Within LAK on r2SCAN geometries, an O atom (bonded to 3 Ga; 1.87 Å from the defect) at an O vacancy with one H 3.2 Å away (charge -1; as H on metal; the missing O was bonded to 3 Ga; the metals nearest to the vacant site are Ga at 1.6 Å, In at 1.8 Å, Ga at 2.1 Å, Ga at 3.1 Å and Ga at 3.4 Å) in amorphous In-Ga oxide (In:Ga = 1:5) (remark: such values missed their lab check; a learned potential made the glass; metals trap two of the electrons, and in HSE06 such forms are almost never as stable as charge +1) is found to have a quadrupole coupling C_Q of ¹⁷O of 5.27 MHz. An O atom (bonded to 1 In and 2 Ga; 3.05 Å from the defect) at an O vacancy with one H 2.5 Å away (charge -1; as H on metal; the missing O was bonded to 2 In and 2 Zn; the metals nearest to the vacant site are In at 1.7 Å, Zn at 1.8 Å, In at 2.1 Å, Zn at 2.3 Å and Ga at 3.4 Å) in reduced-density amorphous InGaZnO4 (ρ = 5.24 g cm⁻³) was studied in LAK on r2SCAN geometries (remark: such values missed their lab check; a learned potential made the glass; it may ionize in a larger cell; metals trap two of the electrons, and in HSE06 such forms are almost never as stable as charge +1), where its quadrupole coupling C_Q of ¹⁷O equals 4.56 MHz. Within LAK on r2SCAN geometries, an O atom (bonded to 2 In and 1 Zn; to 3 In without the defect; 2.96 Å from the defect) at interstitial H (charge -1; as H on metal; nearest metals Zn at 1.6 Å, Ga at 1.8 Å, Zn at 2.9 Å, Ga at 3.0 Å and Ga at 3.3 Å) in amorphous indium gallium zinc oxide with an atomic ratio of In:Ga:Zn = 1:1:2 (remark: such values missed their lab check; a learned potential made the glass; usually not the lowest form at this charge; includes a lasting rearrangement of the glass) is found to have a quadrupole coupling C_Q of ¹⁷O of 4.57 MHz. An O atom (bonded to 3 Ga; 3.81 Å from the defect) at an O vacancy holding two H (charge +2; as one H on metal and a hydroxyl; the missing O was bonded to 3 Ga; nearest metals Ga at 1.8 Å, Ga at 1.9 Å, Ga at 2.3 Å, Ga at 3.0 Å and Ga at 3.7 Å) in Ga2O3 (amorphous) was studied in DFT-r2SCAN (remark: such values missed their lab check; a learned potential made the glass), where its quadrupole coupling C_Q of ¹⁷O equals 6.41 MHz and its field-gradient asymmetry η equals 0.52. An O atom (bonded to 3 Ga; 3.35 Å from the defect) at interstitial H (charge -1; as H on metal; nearest metals Ga at 1.6 Å, Ga at 1.8 Å, Zn at 2.8 Å, Ga at 3.1 Å and In at 3.2 Å) in amorphous indium gallium zinc oxide with an atomic ratio of In:Ga:Zn = 1:4:1 was studied in HSE06 on r2SCAN geometries (remark: such values missed their lab check; a learned potential made the glass; usually not the lowest form at this charge), where its quadrupole coupling C_Q of ¹⁷O equals 4.91 MHz. An O atom (bonded to 1 Ga and 3 Zn; 2.85 Å from the defect) at interstitial H (charge +1; as a hydroxyl; nearest metals Zn at 2.3 Å, Ga at 2.5 Å, Ga at 2.6 Å, In at 2.6 Å and In at 2.9 Å) in amorphous indium gallium zinc oxide with an atomic ratio of In:Ga:Zn = 2:1:3 was studied in DFT-r2SCAN (remark: such values missed their lab check; a learned potential made the glass), where its quadrupole coupling C_Q of ¹⁷O equals -2.83 MHz and its field-gradient asymmetry η equals 0.82. An O atom (bonded to 2 In and 1 Zn; 2.61 Å from the defect) at interstitial H (charge -1; as H on metal; nearest metals Zn at 1.7 Å, In at 2.0 Å, Zn at 2.5 Å, In at 3.1 Å and In at 3.3 Å) in amorphous In-Zn oxide (In:Zn = 2:1) was studied in LAK on r2SCAN geometries (remark: such values missed their lab check; a learned potential made the glass; usually not the lowest form at this charge; includes a lasting rearrangement of the glass; the sign means little, as η is near 1), where its quadrupole coupling C_Q of ¹⁷O equals 2.80 MHz. Within HSE06 on r2SCAN geometries, an O atom (bonded to 2 In and 1 Ga at 1.89 to 2.09 Å) in amorphous In-Ga oxide (In:Ga = 1:2) (defect-free, quenched sample 5) (remark: such values missed their lab check; a learned potential made the glass) is found to have a quadrupole coupling C_Q of ¹⁷O of 5.95 MHz.